{"formula": "amorphous InGaZnO4", "case": "Ga atom (neighbours O at 1.79, 1.85, 1.86 and 1.89 Å; nearest metal Zn at 2.83 Å; 3.77 Å from the defect) at interstitial H (charge +1; as a hydroxyl; nearest metals Ga at 2.4 Å, Zn at 2.4 Å, Zn at 2.5 Å, Zn at 2.8 Å and Ga at 2.9 Å)", "xc": "r2SCAN", "remark": "not checked against measurements; a learned potential made the glass; without the cell's charged background, about 0.2 eV higher per unit of positive charge; with the core hole its sign may differ", "initial-state Ga 1s core-level shift (CLS) from the mean Ga binding energy in the defect-free film [eV]": 0.38, "initial-state Ga 1s core-level binding energy shift relative to the same atom in the defect-free structure [eV]": 0.26}